compound & symmetry & case & method & remark & result \\
\hline
In$_4$P$_2$BiSb & Pmm2, #25 & -1% uniaxial strain along [100] & DFT (r2SCAN) & - & volume 30.8 A^3/atom \\
MgB$_2$GeN$_4$ & I$\bar{4}$2m, #121 & - & PET-MAD-S 1.6 (machine-learned potential) & - & formation energy per atom -0.60 eV atom⁻¹ \\
Ca$_3$Zn$_2$As$_4$ & C2/m, #12 & - & DFT (r2SCAN) & - & DOS within ~0.2 eV of E$_F$ 0.091 states/eV per atom; G$_{VRH}$ 35.13 GPa; VRH Young's modulus 87.48 GPa; Poisson's ratio (Hill) 0.245; v$_L$ (polycrystal) 4.768 km/s; polycrystalline transverse sound velocity 2.771 km/s \\
NbMn$_2$Ga & Fm$\bar{3}$m, #225 & spins alternating (001) planes & DFT (r2SCAN) & - & DOS within ~0.4 eV of E$_F$ 0.921 states/eV per atom; largest on-site spin moment 3.022 Bohr magnetons; total energy relative to the ferromagnetically initialized calculation 278.8 meV per Mn atom \\
MgSnSe$_2$ & P$\bar{6}$m2, #187 & - & PET-MAD-S 1.6 (machine-learned potential) & - & elastic stiffness constant C$_{11}$ 55.27 GPa; elastic stiffness constant C$_{12}$ 57.95 GPa; elastic stiffness constant C$_{13}$ 21.48 GPa; elastic stiffness constant C$_{33}$ 99.85 GPa; elastic stiffness constant C$_{44}$ 18.95 GPa \\
CaPdIn$_6$ & P4/mmm, #123 & - & PET-OMAD-S (machine-learned potential) & - & formation energy per atom -0.30 eV atom⁻¹ \\
Ti$_2$Co & I4/mmm, #139 & - & DFT (LDA) & - & DOS within ~0.2 eV of E$_F$ 0.952 states/eV per atom; average electron speed at the Fermi level 2.586 10⁵ m/s; largest on-site spin moment 0.000 Bohr magnetons \\
TiWAl$_6$ & C2/m, #12 & - & EAM (force field) & doubtful: it relaxed to a cell whose proportions differ from the given one's by over 8%; without LO-TO splitting & top zone-centre optical mode 288 1/cm \\
CoAg & R$\bar{3}$m, #166 & -0.8% biaxial strain in the (0001) plane & SevenNet-0 (machine-learned potential) & - & strain energy per atom 2.001 meV per atom; avg. in-plane stress (+ = tension) -2.831 GPa \\
YScCu$_2$O$_4$ & P$\bar{3}$m1, #164 & -3.6% biaxial strain in the (0001) plane, other dimensions held & hybrid DFT (HSE06) & - & computed band gap 3.93 eV \\
V$_2$NiAs & P2$_1$/m, #11 & - & DFT (r2SCAN) & - & mean first-shell distance ⟨R⟩ for the V site 2.641 Å \\
NbMo$_3$S$_2$Se$_6$ & P$\bar{6}$m2, #187 & - & HSE06+D3(BJ) & - & DOS within ~0.4 eV of E$_F$ 0.144 states/eV per atom \\
SnTa$_2$Te$_5$Se & Cm, #8 & - & optB88-vdW & - & formation energy per atom -0.34 eV atom⁻¹ \\
MnPt$_7$ & Cmmm, #65 & +1.5% biaxial strain in the (001) plane & r2SCAN+SOC & - & magnetic moment per atom 0.64 μ_B/atom \\
MoCo2Al & Fm-3m & - & PBEsol+SOC & - & DOS within ~0.2 eV of E$_F$ 1.205 states/eV per atom; largest on-site spin moment 1.044 Bohr magnetons; maximum magnitude of the site-projected orbital moment 0.039 Bohr magnetons \\
YbNi$_2$As$_2$ & I4/mmm, #139 & +1% biaxial strain in the (100) plane & DFT-PBEsol & - & strain energy per atom 2.089 meV per atom; avg. in-plane stress (+ = tension) 2.124 GPa \\